Calculations on Pa2SrSe5 (No. 140) with r2SCAN+rVV10 yield a heat of formation of -1.82 eV per atom.